Simulation summary

## monoclinic Na₂KN₉ (C2/m)
rev-vdW-DF2 results
remark: doubtful: it includes the strain energy of another functional's geometry
ΔE_mix vs. R3̄m KN₃ and R3̄m NaN₃: 3.579 meV per atom